HSE06-D3(BJ) on r2SCAN+rVV10 geometries predicts that a bilayer of ZrSSe (Se-Zr-S from the bottom) on ZrS2 sliding from AbC AbC to AbC BcA stacking (sites lettered from the bottom, anions in capitals, strained to a common lattice) (remark: not checked against measurements) has a change in the electrostatic potential step (top vacuum minus bottom vacuum) of 37.9 mV and a switchable 2D polarization (half the absolute change in out-of-plane dipole moment per unit area) of 0.168 pC/m.
optB86b-vdW predicts that a bilayer of GaSe-type Ga2SeTe (Te-Ga-Ga-Se from the bottom) on ZrSe2 sliding from AbC AbbA to AbC BccB stacking (stacking order: bottom → top, anions: uppercase, in-plane lattices: strained to match) (remark: not checked against measurements; rough, as the gap is nearly or fully closed) has a change in the electrostatic potential step (top vacuum minus bottom vacuum) of -11.3 mV and a switchable 2D polarization (half the absolute change in out-of-plane dipole moment per unit area) of 0.050 pC/m.